Formula; Space group; Case; Functional; Remark; Result
third intermediate in the aqueous cleavage of the Si-O bond of SiF3-OSi(OH)F2 (a cluster model of SiO2) by OH⁻; -; "3 further explicit waters, etchant at 1 mol/L, associative path; at this point: adduct"; B3LYP-D4/C-PCM; -; Si-O distance (bond to the leaving group) 1.743 Å
bare W(110) surface; -; "surface W atom (bonded to 10 W, and to Mo of the adsorbate; level with the adsorbate-free surface's top heavy atom) beside the adsorbed product of the step MoO2Cl2 → MoO2Cl* + Cl*, coverage 0.88 per nm²"; r²SCAN+rVV10; the product may have lower forms; "shortest bond length W-W 2.67 Å; longest bond length W-W 3.28 Å; bond length W-Mo (to the adsorbate) 2.47 Å"
antipolar orthorhombic (Pbca) Hf0.5Zr0.5O2 co-doped with 12.5 cat.% La and 12.5 cat.% Ta; -; stress-free, one quasi-random Hf12Zr12La4Ta4O64 cell; r²SCAN+rVV10; -; "effective coordination number of Ta 6.5; mean bond length of Ta 2.045 Å; effective coordination number of O 3.2; mean bond length of O 2.140 Å"
gas-phase electron–SiFBr2I collision process yielding the SiFBrI⁺ fragment ion, a neutral Br atom and 2 free electrons; -; -; ωB97M-V//ωB97X-D3(BJ); not checked against measurements; thermochemical threshold energy at 0 K 11.51 eV
H-terminated Si(111) with one H per top-layer Si atom; -; etch step (*Si)3SiH + HF(g) → (*Si)2SiHF + *SiH (HF breaking the Si-Si back bond), 1.15 nm² cell; r²SCAN+rVV10; -; "Si-F distance at the transition state (a bond that the reaction forms) 1.91 Å; Si-H distance at the transition state (a bond that the reaction forms) 1.77 Å; F-H distance at the transition state (a bond that the reaction breaks) 1.16 Å; Si-Si distance at the transition state (a bond that the reaction breaks) 2.77 Å; lower bound on the transition state's imaginary frequency 883 cm-1"
freestanding (011)-oriented monoclinic Hf0.5Zr0.5O2 (P21/c) thin film with a thickness of 8 cation layers; -; Hf and Zr in alternate planes, 1×2 cell, bare; r²SCAN+rVV10; not checked against measurements; "effective coordination number in cation layer 1 (counted from the surface, mean of both faces) 5.25; effective coordination number in cation layer 2 (counted from the surface, mean of both faces) 6.45; effective coordination number in cation layer 3 (counted from the surface, mean of both faces) 6.8; effective coordination number in cation layer 4 (counted from the surface, mean of both faces) 6.8"
reaction Sc(N(CH3)2)2* → Sc(N(CH3)2)* + N(CH3)2* on Al/Sc-terminated Al3Sc(111); -; -; harmonic transition-state theory on rev-vdW-DF2; this method missed its lab check on barriers; "log10 of the forward rate constant in s⁻¹ (200 °C) 2.8; log10 of the forward rate constant in s⁻¹ (300 °C) 4.8; log10 of the forward rate constant in s⁻¹ (400 °C) 6.1; log10 of the backward rate constant in s⁻¹ (300 °C, per site at unit coverages) 10.5"
a free-standing (110) film of 5 cation layers cut from polar orthorhombic (Pmn21) HfO2; -; indexed on a 3.4 × 5.1 × 3.8 Å cell, at -3% biaxial strain, bare; one-shot HSE06 on r²SCAN+rVV10 orbitals and geometries; "this method missed its lab check; the k-mesh can miss a band edge"; ionisation energy (from the bulk band edge, mean of both faces) 8.25 eV
cubic Cu; Fm-3m; Ru_Cu-C_i pair, 108-site supercell, 4.08 Å apart, sharing 1 host neighbour, C beside 6 Cu; r2SCAN; "not checked against measurements; may not be converged with the k-mesh"; binding energy (positive if they attract) 0.022 eV
β-Si3N4(0001) (6.0 NH2/nm², 6.0 NH/nm²); -; "surface N atom (bonded to 2 H and Si, and to Hf of the adsorbate; level with the adsorbate-free surface's top heavy atom) beside intact adsorbed HfF4, coverage 0.67 per nm²"; r²SCAN ΔSCF on r²SCAN+rVV10 geometries; its lab check passed, but had no case like this; "core-level N 1s binding energy (from the vacuum level of the adsorbate-free surface, calibrated to one measured line) 403.23 eV; core-level N 1s binding-energy shift (relative to the substrate's own line) 2.81 eV; initial-state part of the N 1s shift (relative to the substrate's own line) 2.01 eV; final-state (screening) part of the N 1s shift (relative to the substrate's own line) 0.80 eV"
In2O3 (amorphous); -; "O atom (bonded to 4 In; 2.91 Å from the defect) at an O vacancy (charge 0; the missing O was bonded to 3 In; nearest metals In at 1.5 Å, In at 2.0 Å, In at 2.3 Å, In at 3.4 Å and In at 3.6 Å)"; LAK on r²SCAN geometries; "such values missed their lab check; a learned potential made the glass; it may ionize in a larger cell"; quadrupole coupling C_Q of ¹⁷O 4.12 MHz
V_N near the Si3N4/Si(001) interface; -; 3.2 Å into the amorphous Si3N4 from interface 1, at a site bonded to 3 Si; r2SCAN; "one site in one model; a metastable level in HSE06; the defect moves or rebonds away from this site; the same calculation in HSE06 missed its lab check"; transition level above valence band of Si (0/-1) 0.27 eV
cubic C; Fd-3m; Mg–As defect pair (Mg(C)–As(C)), in its lowest form at each charge; HSE06; -; "lowest principal value of the elastic dipole (positive if it expands the crystal) (charge +1, Fermi level at the valence band top) 16.1 eV; middle principal value of the elastic dipole (positive if it expands the crystal) (charge +1, Fermi level at the valence band top) 66.8 eV; highest principal value of the elastic dipole (positive if it expands the crystal) (charge +1, Fermi level at the valence band top) 66.8 eV"
aqueous-phase Ge–N bond scission by F⁻ in the model cluster Ge(OH)3-NH2 for the oxidised surface of germanium nitride; -; 3 further explicit waters, etchant at 1 mol/L, associative path; ωB97M-V/SMD//B3LYP-D4; this method missed its lab check; "Gibbs energy barrier at 25 °C (largest rise from the reactants or any minimum reached first) 38.4 kJ/mol; log10 of the Eyring rate per bond in s⁻¹ (25 °C, 1 mol/L of etchant) 6.1; log10 of the second-order Eyring rate constant per bond in L mol⁻¹ s⁻¹ (25 °C, dilute limit) 6.1"
an extra Mg atom in amorphous Ti42Si8N50; -; relaxed from the largest voids, mean over sites; r2SCAN; a learned potential made the glass; "Bader charge of Mg (at rest) 1.69 e; Bader volume of Mg (at rest) 5.3 Å³; magnetic moment of Mg (at rest) 0.0 μB; distance from Mg to its nearest atom (at rest) 2.06 Å"
wurtzite-structure ZnO containing 8.33 at.% lithium and 8.33 at.% scandium relative to total cations; -; stress-free, one quasi-random Zn40Li4Sc4O48 cell; HSE06; not checked against measurements; electromechanical coupling kt² 8.4 %
amorphous In-Zn-O with In:Zn = 1:1; -; "In atom (bonded to 6 O; 3.81 Å from the defect) at interstitial H (charge -1; as a hydroxyl; nearest metals Zn at 2.4 Å, Zn at 2.5 Å, In at 2.5 Å, In at 2.6 Å and In at 2.7 Å)"; LAK on r²SCAN geometries; "such values missed their lab check, which had only other elements; a learned potential made the glass; it may ionize in a larger cell; metals trap two of the electrons, and in HSE06 such forms are almost never as stable as charge +1; includes a lasting rearrangement of the glass"; quadrupole coupling C_Q of ¹¹⁵In 226 MHz
clean (10-10) facet of GaN; -; etch step CH3F(g) → CH3 (on 1 N) + F (on 1 Ga) (CH3F breaking its C-F bond), 0.99 nm² cell; r²SCAN+rVV10; not checked against measurements; "adsorption energy before reaction (negative if bound) -0.68 eV; reaction energy (from the separated reactants to the product) -2.94 eV"
the reaction Mo((CH3)3CNH2)(NH)* → Mo(NH)* + (CH3)3CNH2* on Mo/N-terminated β-Mo2N(001); -; -; rev-vdW-DF2; "this method puts whole depositions too far uphill; the program warned about an electronic state"; reaction energy (each species adsorbed separately) 0.21 eV
Ce-substituted Pbca HfO2 (antipolar orthorhombic), Ce/(all cations) = 6.25%; -; clamped to the polar phase's (111) plane at +3% biaxial strain, in its own lowest orientation, one quasi-random Hf30Ce2O64 cell; r²SCAN+rVV10; -; "effective coordination number of Ce 6.8; mean bond length of Ce 2.291 Å; effective coordination number of Hf 6.8; mean bond length of Hf 2.156 Å; effective coordination number of O 3.4; mean bond length of O 2.161 Å"
CNC(CH2)NC adsorbed on Rh(111); -; -; r²SCAN+rVV10//rev-vdW-DF2; "the same calculation in rev-vdW-DF2 missed its lab check; the slab's lower magnetic state isn't used"; formation energy (against CH4(g), NH3(g) and H2(g)) 6.67 eV
low quartz (SiO2); -; O vacancy, charge +1, spin 1/2, about C1 symmetry, nucleus: O with 2 Si at 1.61 to 1.62 Å, 1.62 Å from the atom with the most spin, the highest in isotropic coupling's size of 3 such; HSE06; this charge is never the stable one; "isotropic ¹⁷O hyperfine coupling a -94.9 MHz; axial ¹⁷O hyperfine coupling b (A∥ = a + 2b) -8.27 MHz; quadrupole coupling eQVzz/h of ¹⁷O -5.39 MHz; field-gradient asymmetry η 0.15; net spin on the atom (in its Voronoi cell) 0.061 electrons; net s spin on the atom (in its PAW sphere) 0.011 electrons"
Ru(C4H6)(CO)3 → Ru(C4H6)(CO)2 + CO (gas phase); -; ligand: butadiene; B2GP-PLYP-D3(BJ)//ωB97X-D3(BJ); not checked against measurements; bond dissociation energy at 0 K 1.84 eV
amorphous Al2O3 surface with 7.2 OH groups per nm²; -; band of the O-H stretch of hydrogen-bonded OH bonded to two Al (one mode per cell), 1.1 nm² cell; r²SCAN+rVV10; one small patch, and a learned potential made the glass; "mean length of the stretching bonds 0.981 Å; Cartesian force constant between the bond's two atoms (along the bond) 40.9 eV/Å²; hydrogen-bond length from H to O 1.88 Å"
HfCl4 on bare WC(0001) (W termination); -; coverage 1.14 per nm², intact; rev-vdW-DF2; "partly dissociated, with a bond stretched by over 18%; at best metastable, as a reacted form is lower in r2SCAN+rVV10"; shortest bond from adsorbate Hf to surface W 2.83 Å
orthorhombic SrSn4; Cmcm; r2SCAN structure, axes a < c < b; r²SCAN with spin–orbit coupling + Boltzmann transport with a constant mean free path; the same calculation in r2SCAN missed its lab check; "apparent carrier density from the size of the mean Hall coefficient at 295 K 9.35 ×10²² cm⁻³; Hall mobility at 295 K per nm of mean free path 0.416 cm²/(V s)"
amorphous Ga2O3; -; "O atom (bonded to 3 Ga; 3.81 Å from the defect) at an O vacancy (charge 0; the missing O was bonded to 3 Ga; nearest metals Ga at 1.5 Å, Ga at 1.6 Å, Ga at 2.5 Å, Ga at 3.3 Å and Ga at 3.3 Å)"; HSE06 on r²SCAN geometries; "such values missed their lab check; a learned potential made the glass"; quadrupole coupling C_Q of ¹⁷O 6.33 MHz
clean Y2O3(111) surface of the bixbyite phase; -; reaction Y(HCOO)3* + 3 H* (on O) → Y vacancy holding 3 H + Y(HCOO)3(g) at a top Y atom (originally bonded to 5 O), 1.94 nm² cell; ωB97M-V//r²SCAN+rVV10; "not checked against measurements; a state may be metastable"; desorption energy of the etch product 6.20 eV
3C-GaP; -; Li substituting for Ga, in its lowest form at each charge; HSE06; not checked against measurements; "change in formation energy at a hydrostatic volume change of -1.5% (charge -2, Fermi level at the valence band top) -3 meV; change in formation energy at a hydrostatic volume change of +1.5% (charge -2, Fermi level at the valence band top) -4 meV; change in formation energy at -2% biaxial strain in the (001) plane in the most favourable orientation (charge -2, Fermi level at the valence band top) -185 meV; change in formation energy at +2% biaxial strain in the (001) plane in the most favourable orientation (charge -2, Fermi level at the valence band top) -297 meV; change in formation energy at -1% strain under uniaxial stress along [110] in the most favourable orientation (charge -2, Fermi level at the valence band top) -123 meV; change in formation energy at +1% strain under uniaxial stress along [110] in the most favourable orientation (charge -2, Fermi level at the valence band top) -71 meV"
gaseous HfCl4(py); -; py: pyridine; PBE0-D3(BJ); -; "dipole moment 7.97 D; HOMO energy -8.49 eV; calculated HOMO-LUMO gap 6.09 eV; zero-point energy 252.4 kJ/mol; standard entropy at 298 K 497 J/(mol K); harmonic wavenumber of the strongest infrared band 367 cm-1"
As in place of one Ti atom 2.2 Å below the TiN(100) surface; -; -; rev-vdW-DF2; this method missed its lab check on pure metals; "substitution energy (As taken from gaseous AsH3 minus 3/2 H2, Ti returned to solid Ti) 6.05 eV; segregation energy (from the like site 4.2 Å deep, negative if this site is favored) 0.06 eV"
an isolated pair of neutral Lu and Bi atoms; -; lowest electronic state found, spin-unrestricted; scalar-relativistic r²SCAN; -; "expectation value of S² (1.6 Å apart) 0.00; expectation value of S² (1.8 Å apart) 0.00; expectation value of S² (2 Å apart) 0.00; expectation value of S² (2.2 Å apart) 0.00; expectation value of S² (2.4 Å apart) 0.00; expectation value of S² (2.6 Å apart) 0.00"